DFT results

crystal & symmetry & case & theory & remark & result \\
\hline
AlVO4 & F-43m & - & LDA+U & doubtful & directional harmonic mean hole mass ⟨1/m$_{h}$*⟩⁻¹ 1.767 m_e \\
ordered RuNiGe$_{0.5}$Si$_{0.5}$ & P4mm & using the Pt$_{2}$Ni$_{2}$GeSi cell parameters & hybrid DFT (HSE06) & - & theoretical VBM–CBM gap 0.00 eV \\